Simulation summary

crystal & symmetry & theory & bulk modulus B0 [GPa] \\
\hline
KMo₄S₈ & P1̄, no. 2 & r2SCAN & 37 \\
CuInO₄Zn₂ & P3̄m1, no. 164 & r2SCAN & 146 \\
Zn3Al2Sn3N8 & Pc & r2SCAN+rVV10 & 169 \\
Al₄C₁₄Nb₄Si₇ & P3m1, no. 156 & r2SCAN & 229 \\
Cs2Ir8BeAl5Ge2 & I4/mmm & r2SCAN+rVV10 & 61 \\
AgGaMg₃Te₅ & C222, no. 21 & r2SCAN+rVV10 & 42 \\
Ba₃H₂O₆Si₂ & Pmn2₁, no. 31 & r2SCAN+rVV10 & 30 \\
MgTi2ON2 & P4/nmm & r2SCAN & 238 \\